isolated slab with 6 metal-atom layers built from bulk P21/c HfO2 in the (001) orientation, 2×1 cell, bare, doped with 1 N for O and 1 F for O per 53 Å² cell, dopants in the second cation layer; r2SCAN+rVV10 (remark: not checked against measurements; the k-mesh can miss a band edge); ionisation energy at the face closer to the dopants: 6.97 eV; E_vac − E_VBM at the far surface: 7.40 eV; electron affinity of the surface near the dopants: 3.19 eV; far-side electron affinity: 3.62 eV; calculated E_gap (counting any surface states): 3.78 eV
clean Si-Co-Si trilayer-terminated CoSi2(111), C atom (bonded to 3 H and N; C-N 1.49 Å; one of 5 alike) of intact adsorbed Al(NMe2)3, coverage 0.91 per nm²; r2SCAN ΔSCF on r2SCAN+rVV10 geometries (remark: not checked against measurements); core-level C 1s binding-energy shift (relative to C bonded to 3 H and N in gaseous Al(NMe2)3, after adding the adsorbate-free surface's work function): -0.33 eV; initial-state part of the C 1s shift (relative to C bonded to 3 H and N in gaseous Al(NMe2)3, after adding the adsorbate-free surface's work function): 1.75 eV; final-state (screening) part of the C 1s shift (relative to C bonded to 3 H and N in gaseous Al(NMe2)3, after adding the adsorbate-free surface's work function): -2.08 eV
interstitially incorporated Cr in amorphous Si3N4, charge 0, mean over cells; DD-PBE0 on r2SCAN geometries (remark: not checked against measurements; a learned potential made the glass; the guest binds to a flaw of the glass in some cells; the glass settles at the lowest site, which raises the barrier; a lower path may be missing); E_m for migration 10 Å away from the lowest-energy site: 3.94 eV
clean Ge(111)-2×2 with adatoms, reaction SnCl4(g) → SnCl3* + Cl* (dissociative adsorption; SnCl3 goes to the Ge rest atom and Cl to the Ge adatom) at an adatom and the nearest rest atom (bare Ge and bare Ge), 1.66 nm² cell; transition-state theory on HSE06-D3(BJ)//r2SCAN+rVV10 (remark: r2SCAN+rVV10 missed its lab check on barriers); log10 of the rate constant in s⁻¹ from the adsorbed state at 300 °C: 11.7; log10 of the rate constant in s⁻¹ from the adsorbed state at 400 °C: 11.8; log10 of the rate constant in s⁻¹ from the adsorbed state at 500 °C: 11.8
amorphous oxide of In and Zn in the atomic ratio 1:5, In atom (bonded to 6 O; to 5 O without the defect; 3.50 Å from the defect) at interstitial H (charge -1; as a hydroxyl; nearest metals Zn at 2.4 Å, Zn at 2.6 Å, Zn at 2.7 Å, Zn at 2.9 Å and Zn at 3.0 Å); LAK on r2SCAN geometries (remark: such values missed their lab check, which had only other elements; a learned potential made the glass; it may ionize in a larger cell; metals trap two of the electrons, and in HSE06 such forms are almost never as stable as charge +1; the sign means little, as η is near 1); C_Q (e²qQ/h) of ¹¹⁵In: 198 MHz
Hf0.5Zr0.5O2, tetragonal, S.G. P42/nmc, cation sites 6.25% Mg and 12.5% Nb, stress-free, one quasi-random Hf13Zr13Nb4Mg2O64 cell; HSE06 on r2SCAN+rVV10 geometries (remark: not checked against measurements; the tetragonal cell is distorted, and is tetragonal only on average); calculated E_gap (counting any defect levels): 4.56 eV
amorphous multicomponent oxide with In, Ga and Zn cations in a mole ratio of 1:4:1, In atom (bonded to 5 O; 3.44 Å from the defect) at an O vacancy (charge +2; the missing O was bonded to 2 Ga and 1 Zn; nearest metals Ga at 2.0 Å, Ga at 2.3 Å, Ga at 2.6 Å, Zn at 2.7 Å and In at 3.4 Å); HSE06 on r2SCAN geometries (remark: such values missed their lab check, which had only other elements; a learned potential made the glass; includes a lasting rearrangement of the glass); C_Q (e²qQ/h) of ¹¹⁵In: 221 MHz
rhombohedral ZnInGaO4 (space group R3m, No. 160), point defect Sb_{Zn}, ordered model, charge +3, no free-carrier scattering, 1e20 defects/cm³; r2SCAN + T-matrix and Boltzmann transport (remark: this method missed its lab check on dopants that give free carriers; the defect's scattering is probably a little low; the real, disordered material conducts heat much less well); mean phonon scattering rate at 0.5 THz due solely to defect-induced IFC changes: 0.047 ns⁻¹
cubic GaAs (space group F-43m, No. 216), (110) cleavage with H occupying interstitial sites on the fracture plane, 4.4 H per nm² or 1 per primitive cell of the plane, neutral cell, cut between atomic planes 2.00 Å apart, with Ga and As outermost on both sides; HSE06 on r2SCAN geometries (remark: not checked against measurements; the guests' form in the crystal is probably only metastable); relaxed ΔW_sep per H atom (bulk-to-surface E_seg, negative if embrittling): -1.28 eV; relative change in relaxed work of separation with respect to the pure crystal: -67.5 %; relaxed cleavage energy (sum over both faces): 0.436 J m-2
amorphous SiO2 surface with 4.1 OH groups per nm², band of the Si-O stretch of OH bonded to Si (mixed with the bend of OH bonded to Si; motion of the slab's own bonds; the higher in wavenumber of 2 such; one mode per cell) at the reacting site after the step O-H* + Si(nPr)Cl3 → O-Si(nPr)Cl2* + HCl, 1.5 nm² cell; rev-vdW-DF2 (remark: such values missed their lab check in r2SCAN+rVV10; one small patch, and a learned potential made the glass; the product may have lower forms); harmonic frequency: 943 1/cm
amorphous In-Ga-Zn oxide (In:Ga:Zn = 2:1:2), O atom (bonded to 1 In, 1 Ga and 1 Zn; 2.97 Å from the defect) at an O vacancy holding one H (charge +1; as H on metal; the missing O was bonded to 1 In, 1 Ga and 1 Zn; nearest metals Ga at 1.7 Å, In at 2.3 Å, Zn at 2.4 Å, In at 3.3 Å and Zn at 3.3 Å); DFT (r2SCAN) (remark: such values missed their lab check; a learned potential made the glass); C_Q (e²qQ/h) of ¹⁷O: 4.02 MHz; quadrupolar asymmetry: 0.35
clean Rh(111), ordered monolayer of the carboxylic acid C3H6O2 (R-COOH → RCOO* + ½ H2, R = ethyl); BEEF-vdW on rev-vdW-DF2 geometries (remark: not checked against measurements; a small difference, which magnifies errors); ΔE_rxn per additional molecule for a coverage change from 4.02 to 4.60 nm⁻² (exothermic if negative): -0.4 eV; ΔE_rxn per additional molecule for a coverage change from 4.60 to 5.36 nm⁻² (exothermic if negative): 0.0 eV
InAs (F-43m) at 6.25% N occupancy of the As site (1.1×10²¹ N atoms per cm³), periodic array of neutral dopants, at the undoped r2SCAN+rVV10 lattice, no spin-orbit coupling; HSE06 on r2SCAN geometries (remark: not checked against measurements; the doped cell's gap is inverted; the doped cell is a semimetal); VBM shift upon doping, with host-core alignment: -0.060 eV; remaining spectral weight at the top of the valence band: 91 %; atom-projected weight of N at the valence band edge E_V: 2.6 %; conduction-band shift ΔE_c relative to the undoped crystal, aligned at the host cores: -0.508 eV; unfolded spectral weight of the conduction band minimum: 85 %; CBM weight on N: 4.2 %
baddeleyite (ZrO2), Al_{Zr}–Ge_{Zr} pair, charge 0, spin 1/2, about C1 symmetry, nucleus: Ge with 4 O at 1.80 to 1.83 Å, part of the defect, 2.7 Å from the atom with the most spin; DD-PBE0 on HSE06 geometries (remark: a lower, rearranged state exists); ⁷³Ge quadrupolar coupling constant: -45.4 MHz; atomic spin population (Voronoi partitioning): -0.006 electrons
α-GaN, Fe_{Ga}–Li_{i} pair, charge 0, Cs symmetry, local vibrational mode: the 3rd highest of 6, in a phonon gap; HSE06 at r2SCAN's lattice (remark: its lab check passed, but had no case like this); harmonic vibrational frequency: 499 1/cm
β-Si3N4(0001) surface with 6.0 OH groups and 6.0 NH groups per nm², etch step (*N)2(*NH)SiF + HF(g) + HF(g) → (*N)(*NH)SiF2 + *NH + HF(g) (HF breaking the Si-N back bond (to *N), with a second HF as the proton's relay), 1.50 nm² cell; transition-state theory on HSE06-D3(BJ)//r2SCAN+rVV10 (remark: r2SCAN+rVV10 missed its lab check on barriers; the surface is metastable, as it has a lower form); log10 of the rate constant in s⁻¹ for reaction from the adsorbed state at 25 °C: -10.7; log10 of the rate constant in s⁻¹ for reaction from the adsorbed state at 250 °C: -1.0; log10 of the rate constant in s⁻¹ for reaction from the adsorbed state at 600 °C: 4.0
a-HfO2-coated a-Al2O3, O atom (bonded to 1 H at 1.01 Å, 1 Al at 1.84 Å and 1 Hf at 2.09 Å; bonded to the added H; 0.4 Å into the amorphous HfO2 from the interface) at interstitial H (charge +1; 0.6 Å into the amorphous HfO2 from the interface) in a stack; HSE06 ΔSCF (remark: atoms' shifts narrowly missed their lab check; one small model of the interface; includes a wider rearrangement of the stack); O 1s XPS peak shift toward higher binding energy from the average position inside the amorphous HfO2 before the defect is introduced: 2.16 eV
cubic AlAs (space group F-43m, No. 216), As knock-on, bonded to 4 Al, 144-atom cell at 0 K, kicked along [0.32 -0.48 1], 26° from pointing at a bonded neighbour, on a line that passes 1.1 Å from the Al atom 2.2 Å ahead, one trajectory after a recoil of 18.8 eV; r2SCAN molecular dynamics; potential energy increase ΔU with respect to the ideal lattice after 6.19 fs: 1.22 eV; potential energy increase ΔU with respect to the ideal lattice after 7.87 fs: 2.01 eV; potential energy increase ΔU with respect to the ideal lattice after 13.22 fs: 4.92 eV; potential energy increase ΔU with respect to the ideal lattice after 19.52 fs: 5.54 eV; potential energy increase ΔU with respect to the ideal lattice after 26.78 fs: 5.75 eV; potential energy increase ΔU with respect to the ideal lattice after 41 fs: 8.27 eV
cubic ZnTe (space group F-43m, No. 216), point defect Ni_{Zn}, in its lowest form at each charge; hybrid DFT (HSE06) (remark: not checked against measurements); (0/-1) defect level above the top of the valence band: 1.03 eV; pressure coefficient of ε(0/-1) − E_V: -29 meV/GPa; rate of change with pressure of E_C − E_T for the (0/-1) level: 138 meV/GPa
V_O defect in the vicinity of the interface between HfO2/SiO2 and Si0.75Ge0.25(001) coherently strained to Si, 0.7 Å into the amorphous SiO2 from interface 1, the upper (001) face of Si0.75Ge0.25 against SiO2, total charge 0, reaction: Si-Si + H2O → Si-OH + H-Si; RPBE (remark: one path at one site in one model; not checked against measurements); formation energy of the initial state from the neutral site and gas-phase H2O: 0.45 eV; apparent reaction barrier measured from the isolated neutral site and gaseous H2O: 1.00 eV; FS energy referenced to the separated reactants, neutral site and gas-phase H2O: -0.93 eV
tetragonal ZrSiO4 (space group I4_1/amd, No. 141), point defect P_{Si}, net spin 1 μB at charge -2 and 0 μB at charge -3, in a metastable form at charge -2; HISS (remark: it has rearranged away from the named sites; one charge is never the lowest (negative U); such values missed their lab check); Franck-Condon photoionization energy for electron release from charge -3: 3.28 eV; vertical emission energy for radiative hole capture at charge state -3: 4.14 eV
a-Al2O3-coated a-InGaZn4O7, O atom (bonded to 1 C at 1.24 Å and 1 In at 2.28 Å with an angle of 128°; bonded to the added C; 1.5 Å into the amorphous InGaZn4O7 from the interface) at C on O's site with added H (charge +7; 2.8 Å into the amorphous InGaZn4O7 from the interface) in a stack; r2SCAN ΔSCF on HSE06 geometries (remark: atoms' shifts narrowly missed their lab check; one small model of the interface; includes a wider rearrangement of the stack; an unsure alignment; atoms move off their sites); O 1s XPS peak shift toward higher binding energy from the average position inside the amorphous InGaZn4O7 before the defect is introduced: 2.76 eV
MgO (space group Fm-3m), Li on Mg's site next to Ti on Mg's site, charge 0, spin 1/2, about Cs symmetry, nucleus: O with 5 Mg at 2.11 to 2.13 Å and 1 Ti at 2.13 Å, 2.13 Å from the atom with the most spin; r2SCAN on HSE06 geometries (remark: in a test radical the isotropic part was over 25% off the all-electron value); isotropic hyperfine parameter a for ¹⁷O: -2.51 MHz; axial component of the ¹⁷O hyperfine tensor, (A∥ − A_iso)/2: -3.48 MHz
a Ga vacancy near the interface of pseudomorphic In0.5Ga0.5As on InP(001), 2.3 Å into the In0.5Ga0.5As from interface 1, at a site bonded to 4 As; hybrid DFT (HSE06) (remark: one site in one model); net spin moment, q = -3: 0.00 μB; nearest As–As spacing across the vacancy for q = -3: 3.37 Å
4H-SiC(0001) slab with one OH adsorbed on every first-layer Si atom, band of the O-H stretch of weakly hydrogen-bonded OH bonded to Si (6 modes per cell) at the reacting site after the step O-H* + MoO2Cl2 → O-MoO2Cl* + HCl, 1.0 nm² cell; rev-vdW-DF2 (remark: an idealized termination; the product may have lower forms); intensity-weighted band centre (harmonic): 3543 1/cm
reaction NiCpN* → NiN* + (Cp)* on Al-terminated NiAl(100); r2SCAN+rVV10//rev-vdW-DF2 (remark: the same calculation in rev-vdW-DF2 missed its lab check; no saddle, and the path may rise further); maximum energy along the proposed reaction path, relative to the adsorbed reactant: 0.32 eV
α-Al2O3, Ga_{Al}–La_{Al} pair, charge +1, spin 1/2, about C1 symmetry, nucleus: O with 2 Al at 1.89 to 1.94 Å, 1 Ga at 1.94 Å, 1 O at 2.13 Å and 1 La at 2.22 Å, 2.13 Å from the atom with the most spin; PBEsol on HSE06 geometries; isotropic hyperfine parameter a for ¹⁷O: -45.3 MHz; axial component of the ¹⁷O hyperfine tensor, (A∥ − A_iso)/2: -47.5 MHz; ¹⁷O quadrupolar coupling constant C_Q: -3.22 MHz; atomic spin population (Voronoi partitioning): 0.286 electrons
substitutional silver on an nickel site in a-Ni55W45, mean over sites; RPBE on r2SCAN geometries (remark: not checked against measurements; a learned potential made the glass; only 1 site gave a value; sites were chosen for an easy hop of the host's atom); binding energy with an adjacent nickel vacancy, positive when binding is favorable: -0.25 eV
second transition state in the aqueous cleavage of the Ge-Ge bond of Ge(OH)F2-GeH3 (a cluster model of germanium) by water, 3 further explicit waters, in pure water, associative path; at this point: Ge-Ge breaks; B3LYP-D4/C-PCM; germanium–germanium separation along the bond to the leaving group: 3.667 Å; imaginary-mode frequency ν_i (magnitude): 40 1/cm
La_Al at the 180° domain wall parallel to (10-10) in hexagonal wurtzite AlN, the zigzag inversion boundary IDB*, charge 0, one defect per 185 Å² of wall; r2SCAN on r2SCAN+rVV10 geometries (remark: not checked against measurements); absolute value of the defect energy difference between the two domains: 0.000 eV
the aqueous cleavage of the Zr-O bond of ZrF3-OSi(OH)3 (a cluster model of a silicate of Zr) by acid hydrolysis with H3O⁺, 3 further explicit waters, etchant at 1 mol/L, hydrolysis; ωB97M-V/SMD//B3LYP-D4 (remark: this method missed its lab check; includes the metal's uptake of water; the metal may hold too few waters; forms with a further bridge, which can be much lower, were left out); relative Gibbs energy of the pre-reactive complex (25 °C, separated reactants as zero): -42.4 kJ/mol; ΔG(separated reactants → TS) at 25 °C for Zr–O rupture: -37.8 kJ/mol; relative Gibbs energy of the post-reaction complex (25 °C, separated reactants as zero): -50.6 kJ/mol
amorphous Ga-Zn oxide (Ga:Zn = 1:2), O atom (bonded to 4 Zn; to 5 Zn without the defect; 2.90 Å from the defect) at an O vacancy with one H 2.4 Å away (charge -1; as H on metal; the missing O was bonded to 1 Ga and 3 Zn; the metals nearest to the vacant site are Zn at 1.6 Å, Ga at 1.8 Å, Zn at 2.0 Å, Zn at 2.5 Å and Zn at 3.5 Å); HSE06 on r2SCAN geometries (remark: such values missed their lab check; a learned potential made the glass; metals trap two of the electrons, and in HSE06 such forms are almost never as stable as charge +1; the sign means little, as η is near 1); C_Q (e²qQ/h) of ¹⁷O: -2.02 MHz